ωB97M-V/SMD//B3LYP-D4 gives Y–O bond cleavage in Y(OH)F(H2O)-OY(OH)2(H2O) (a cluster model of Y2O3) by OH⁻ in aqueous solution (reactants plus 3 explicit H2O, etchant conc. 1 M, hydrolysis route) (remark: this method missed its lab check; includes the metal's uptake of water; the metal may hold too few waters; forms with a further bridge, which can be much lower, were left out) a Gibbs energy of the reactant complex relative to the separated reactants (25 °C) of -89.5 kJ/mol, a Gibbs energy of the transition state relative to the separated reactants (Y-O breaks, 25 °C) of -47.5 kJ/mol and a Gibbs energy of the product complex relative to the separated reactants (25 °C) of -49.0 kJ/mol.

LC-ωPBE-D3(BJ)/SMD//B3LYP-D4 gives the aqueous oxidation of the Si-Ge bond of Si(GeH3)(OH)2-GeH3 (a cluster model of SiGe) by H2O2 with HF (3 further explicit waters, etchant at 1 mol/L, its parts already together, multistep oxidation) (remark: this method missed its lab check) a Gibbs energy of the reactant complex relative to the separated reactants (25 °C) of 11.1 kJ/mol, a Gibbs energy of the first transition state relative to the separated reactants (Si-O forms and 3 H transfers, 25 °C) of 77.8 kJ/mol, a Gibbs energy of the intermediate relative to the separated reactants (adduct, 25 °C) of 56.2 kJ/mol, a Gibbs energy of the second transition state relative to the separated reactants (Ge-O forms, Si-Ge breaks, O-O breaks and H transfer, 25 °C) of 111.0 kJ/mol and a Gibbs energy of the product complex relative to the separated reactants (25 °C) of -457.0 kJ/mol.

ωB97M-V/C-PCM//B3LYP-D4 predicts that the aqueous cleavage of the Si-O bond of Si(OCH3)2(CH2OC(O)(CH2CH2CH3))-OCH3 by OH⁻ (associative attack at 1 molar etchant, with 3 more water molecules included explicitly) (remark: this method missed its lab check) has a Gibbs energy of the reactant complex relative to the separated reactants (25 °C) of 37.7 kJ/mol, a Gibbs energy of the first transition state relative to the separated reactants (Si-O forms and H transfer, 25 °C) of 60.8 kJ/mol, a Gibbs energy of the intermediate relative to the separated reactants (adduct, 25 °C) of 12.8 kJ/mol, a Gibbs energy of the second transition state relative to the separated reactants (Si-O breaks and H transfer, 25 °C) of 36.2 kJ/mol and a Gibbs energy of the product complex relative to the separated reactants (25 °C) of -16.7 kJ/mol.

PBE0-D3(BJ)/SMD//B3LYP-D4 gives Si–O bond cleavage in Si(OH)F2-OSiH3 (a cluster model of SiO2) by HF2⁻ in aqueous solution (associative attack at 1 molar etchant, with 2 more water molecules included explicitly) (remark: this method missed its lab check) a Gibbs energy of the reactant complex relative to the separated reactants (25 °C) of 10.6 kJ/mol, a Gibbs energy of the first transition state relative to the separated reactants (Si-F forms, 25 °C) of 23.1 kJ/mol, a Gibbs energy of the first intermediate relative to the separated reactants (adduct, 25 °C) of -3.4 kJ/mol, a Gibbs energy of the second transition state relative to the separated reactants (Si-F forms and 3 H transfers, 25 °C) of 36.9 kJ/mol, a Gibbs energy of the second intermediate relative to the separated reactants (adduct, 25 °C) of -11.8 kJ/mol and a Gibbs energy of the third transition state relative to the separated reactants (3 H transfers, 25 °C) of 20.3 kJ/mol.

ωB97M-V/C-PCM//B3LYP-D4 gives Si–O bond cleavage in Si(OH)3-OGe(OH)3 (a cluster model of SiGe oxide) by aqueous OH⁻ (associative attack at 1 molar etchant, with 3 more water molecules included explicitly) (remark: this method missed its lab check) a Gibbs energy of the reactant complex relative to the separated reactants (25 °C) of -32.8 kJ/mol, a Gibbs energy of the first transition state relative to the separated reactants (Si-O forms and H transfer, 25 °C) of 18.0 kJ/mol, a Gibbs energy of the intermediate relative to the separated reactants (adduct, 25 °C) of -15.8 kJ/mol, a Gibbs energy of the second transition state relative to the separated reactants (Si-O breaks, 25 °C) of 11.8 kJ/mol and a Gibbs energy of the product complex relative to the separated reactants (25 °C) of -24.5 kJ/mol.

ωB97M-V/C-PCM//B3LYP-D4 predicts that the aqueous oxidation of the Si-H bond of SiH(SiH3)2-H (a cluster model of silicon) by H2O2 with H3O⁺ (concerted oxidation pathway, 3 extra explicit waters, 1 mol L⁻¹ pre-associated etchant) (remark: this method missed its lab check) has a Gibbs energy of the reactant complex relative to the separated reactants (25 °C) of 25.8 kJ/mol and a Gibbs energy of the product complex relative to the separated reactants (25 °C) of -392.5 kJ/mol.

ωB97M-V/C-PCM//B3LYP-D4 predicts that the aqueous cleavage of the Si-Si bond of SiH(SiH3)2-SiH3 (a cluster model of silicon) by H2F3⁻ (3 further explicit waters, etchant at 1 mol/L, associative path) (remark: this method missed its lab check) has a Gibbs energy of the reactant complex relative to the separated reactants (25 °C) of 35.4 kJ/mol, a Gibbs energy of the first transition state relative to the separated reactants (Si-F forms and 3 H transfers, 25 °C) of 90.6 kJ/mol, a Gibbs energy of the intermediate relative to the separated reactants (adduct, 25 °C) of 76.3 kJ/mol, a Gibbs energy of the second transition state relative to the separated reactants (Si-Si breaks and 2 H transfers, 25 °C) of 122.0 kJ/mol and a Gibbs energy of the product complex relative to the separated reactants (25 °C) of -39.5 kJ/mol.

PBE0-D3(BJ)/SMD//B3LYP-D4 predicts that the aqueous cleavage of the Sb-O bond of Sb(OH)2-OSb(OH)2 (a cluster model of the native oxide of a III-V compound of Sb) by F⁻ (associative attack at 1 molar etchant, with 3 more water molecules included explicitly) (remark: this method missed its lab check) has a Gibbs energy of the reactant complex relative to the separated reactants (25 °C) of 24.8 kJ/mol, a Gibbs energy of the first transition state relative to the separated reactants (Sb-F forms, 25 °C) of 27.8 kJ/mol, a Gibbs energy of the first intermediate relative to the separated reactants (adduct, 25 °C) of 20.3 kJ/mol, a Gibbs energy of the second transition state relative to the separated reactants (2 H transfers, 25 °C) of 55.6 kJ/mol, a Gibbs energy of the second intermediate relative to the separated reactants (adduct, 25 °C) of 53.1 kJ/mol and a Gibbs energy of the third transition state relative to the separated reactants (H transfer, 25 °C) of 54.4 kJ/mol.

r2SCAN-D4/SMD//B3LYP-D4 gives the aqueous cleavage of the Sn-O bond of Sn(OH)3-OGa(OH)2(H2O) (a cluster model of an oxide of In, Ga, Zn or Sn, such as IGZO or ITO) by HF2⁻ (3 further explicit waters, etchant at 1 mol/L, a path on which the metal first binds the new group) (remark: this method missed its lab check; includes the metal's uptake of water; the metal may hold too few waters; forms with a further bridge, which can be much lower, were left out) a Gibbs energy of the reactant complex relative to the separated reactants (25 °C) of -76.1 kJ/mol, a Gibbs energy of the first transition state relative to the separated reactants (Sn-F forms, 25 °C) of -33.2 kJ/mol, a Gibbs energy of the intermediate relative to the separated reactants (with the bond whole and a new group other than water on the metal, 25 °C) of -101.9 kJ/mol, a Gibbs energy of the second transition state relative to the separated reactants (Sn-O breaks, 25 °C) of -57.3 kJ/mol and a Gibbs energy of the product complex relative to the separated reactants (25 °C) of -112.6 kJ/mol.

ωB97M-V/C-PCM//B3LYP-D4 predicts that aqueous-phase scission of the germanium–oxygen bond in Ge(OH)2F-OGe(OH)3 (a molecular model for GeO2) by the F⁻ ion (associative attack at 1 molar etchant, with 3 more water molecules included explicitly) (remark: this method missed its lab check) has a Gibbs energy of the reactant complex relative to the separated reactants (25 °C) of -11.0 kJ/mol, a Gibbs energy of the first transition state relative to the separated reactants (Ge-F forms, 25 °C) of -7.9 kJ/mol, a Gibbs energy of the first intermediate relative to the separated reactants (adduct, 25 °C) of -40.8 kJ/mol, a Gibbs energy of the second transition state relative to the separated reactants (Ge-O forms, 25 °C) of -17.0 kJ/mol, a Gibbs energy of the second intermediate relative to the separated reactants (adduct, 25 °C) of -23.9 kJ/mol and a Gibbs energy of the third transition state relative to the separated reactants (2 H transfers, 25 °C) of 9.6 kJ/mol.

PBE0-D3(BJ)/SMD//B3LYP-D4 predicts that the oxidation of the Si–H bond in the SiGe cluster model SiH(GeH3)2–H by HO2⁻ in water (3 extra explicit H2O, [etchant] = 1 M, multistep oxidation pathway) (remark: this method missed its lab check) has a Gibbs energy of the reactant complex relative to the separated reactants (25 °C) of 22.2 kJ/mol, a Gibbs energy of the first transition state relative to the separated reactants (Si-O forms, 25 °C) of 34.9 kJ/mol, a Gibbs energy of the intermediate relative to the separated reactants (adduct, 25 °C) of 19.3 kJ/mol, a Gibbs energy of the second transition state relative to the separated reactants (H-O forms, Si-H breaks, O-O breaks and H transfer, 25 °C) of 72.6 kJ/mol and a Gibbs energy of the product complex relative to the separated reactants (25 °C) of -410.4 kJ/mol.

DLPNO-CCSD(T)/CBS//B3LYP-D4 plus ωB97M-V/SMD solvation gives the aqueous cleavage of the Si-O bond of Si(OH)2-O in the ring Si(OH)2O(SiH2O) (a cluster model of strained SiO2) by HF with H3O⁺ (microsolvated by 3 additional H2O, c(preassociated etchant) = 1 mol/L, associative path) (remark: this method missed its lab check) a Gibbs energy of the reactant complex relative to the separated reactants (25 °C) of 29.0 kJ/mol, a Gibbs energy of the first transition state relative to the separated reactants (Si-F forms and 2 H transfers, 25 °C) of 42.4 kJ/mol, a Gibbs energy of the intermediate relative to the separated reactants (adduct, 25 °C) of -10.4 kJ/mol and a Gibbs energy of the product complex relative to the separated reactants (25 °C) of -103.0 kJ/mol.

r2SCAN-D4/SMD//B3LYP-D4 gives the NH3-facilitated splitting of the Si–N linkage of Si(NHSiH3)2F-NHSiH3 (a molecular model of silicon nitride) by water in aqueous media (associative attack at 1 molar etchant, with 3 more water molecules included explicitly) (remark: this method missed its lab check) a Gibbs energy of the reactant complex relative to the separated reactants (25 °C) of 24.2 kJ/mol, a Gibbs energy of the first transition state relative to the separated reactants (Si-O forms and H transfer, 25 °C) of 44.7 kJ/mol, a Gibbs energy of the first intermediate relative to the separated reactants (adduct, 25 °C) of 10.5 kJ/mol, a Gibbs energy of the second transition state relative to the separated reactants (H transfer, 25 °C) of 22.6 kJ/mol, a Gibbs energy of the second intermediate relative to the separated reactants (adduct, 25 °C) of 9.2 kJ/mol and a Gibbs energy of the third transition state relative to the separated reactants (Si-N breaks, 25 °C) of 7.9 kJ/mol.

ωB97M-V/SMD//B3LYP-D4 predicts that the aqueous cleavage of the Ge-H bond of GeH(GeH3)F-H (a cluster model of germanium) by water (3 further explicit waters, in pure water, associative path) (remark: this method missed its lab check) has a Gibbs energy of the reactant complex relative to the separated reactants (25 °C) of 20.6 kJ/mol, a Gibbs energy of the intermediate relative to the separated reactants (adduct, 25 °C) of 15.3 kJ/mol, a Gibbs energy of the second transition state relative to the separated reactants (Ge-H breaks and 4 H transfers, 25 °C) of 142.3 kJ/mol and a Gibbs energy of the product complex relative to the separated reactants (25 °C) of -0.9 kJ/mol.

LC-ωPBE-D3(BJ)/SMD//B3LYP-D4 predicts that Si–O bond cleavage in Si(OSiH3)3-OH (a cluster model of SiO2) by NH2O⁻ in aqueous solution (associative attack at 1 molar etchant, with 3 more water molecules included explicitly) (remark: this method missed its lab check) has a Gibbs energy of the reactant complex relative to the separated reactants (25 °C) of -21.3 kJ/mol, a Gibbs energy of the first transition state relative to the separated reactants (Si-O forms, 25 °C) of 31.7 kJ/mol, a Gibbs energy of the first intermediate relative to the separated reactants (adduct, 25 °C) of -1.8 kJ/mol, a Gibbs energy of the second transition state relative to the separated reactants (Si-O forms, 25 °C) of 42.8 kJ/mol, a Gibbs energy of the second intermediate relative to the separated reactants (adduct, 25 °C) of 19.0 kJ/mol and a Gibbs energy of the third transition state relative to the separated reactants (Si-O breaks and H transfer, 25 °C) of 31.7 kJ/mol.

ωB97M-V/C-PCM//B3LYP-D4 predicts that the aqueous cleavage of the Ge-H bond of GeH(GeH3)2-H (a cluster model of germanium) by HF (2 further explicit waters, etchant at 1 mol/L, direct path with no adduct) (remark: this method missed its lab check) has a Gibbs energy of the reactant complex relative to the separated reactants (25 °C) of 40.6 kJ/mol, a Gibbs energy of the transition state relative to the separated reactants (Ge-F forms, Ge-H breaks and H transfer, 25 °C) of 174.6 kJ/mol and a Gibbs energy of the product complex relative to the separated reactants (25 °C) of 33.3 kJ/mol.